DFT results

[HSE06] cubic Hf2MnIr in No. 225, Co_Ir, substituted fraction x = 1/8 (remark: doubtful: it includes the strain energy of another functional's geometry): substitution energy = 1.79 eV
[r²SCAN] SrSnO3 in Imma, Ba substituting for Sr, 1 in 6: substitution energy = 0.18 eV
[HSE06] orthorhombic MgVO3 in No. 63, Se_Mg, substituted fraction x = 1/8 (remark: doubtful: it includes the strain energy of another functional's geometry): substitution energy = 7.61 eV
[PBEsol] hexagonal YbHg2 in No. 191, Ta_Yb, substituted fraction x = 1/12: substitution energy = 3.57 eV
[rev-vdW-DF2] 2H-TaS2, Mg_Ta, substituted fraction x = 1/8 (remark: doubtful: it includes the strain energy of another functional's geometry): substitution energy = 2.60 eV
[HSE06] AgInTe2 in I-42d, Be substituting for In, 1 in 8 (remark: doubtful): substitution energy = 1.15 eV
[rev-vdW-DF2] gamma-GeSe in P63mc, Sn substituting for Ge (site 1 of 2), 1 in 16: substitution energy = -0.17 eV
[r2SCAN+SOC] orthorhombic BaZn2 in No. 74, Ca_Ba, substituted fraction x = 1/8 (remark: doubtful: it includes the strain energy of another functional's geometry): substitution energy = -0.08 eV
[PBEsol] tetragonal Pt5SnSb in No. 123, Cd_Sb, substituted fraction x = 1/4: substitution energy = 0.42 eV
[PBEsol] Ga2PAs in P1, Ge substituting for Ga (site 3 of 4), under +2% of biaxial strain in the (010) plane ({110} on the underlying cubic axes), 1 in 16 (remark: doubtful): substitution energy = 1.37 eV
[rVV10] PdGeSe3 in C2/m, Al substituting for Ge, 1 in 6: substitution energy = -0.92 eV
[optB88-vdW] monoclinic Ge4SSe3 in No. 4, Sb_Se (site 1 of 3), substituted fraction x = 1/12 (remark: doubtful: it includes the strain energy of another functional's geometry): substitution energy = 1.68 eV
[LDA] MAX-phase Ta2GaC, Sn_Ga, substituted fraction x = 1/8 (remark: doubtful: it includes the strain energy of another functional's geometry): substitution energy = 0.63 eV
[PBEsol] trigonal MgCd3S4 in No. 156, In_Mg, substituted fraction x = 1/4 (remark: doubtful): substitution energy = 2.54 eV
[PBEsol] tetragonal PbSi3 in No. 115, Al_Pb, substituted fraction x = 1/8: substitution energy = -0.56 eV
[PET-MAD-S 1.6 (machine-learned potential)] tetragonal Ca2PtAuN in No. 123, S_N, substituted fraction x = 1/8: substitution energy = -0.61 eV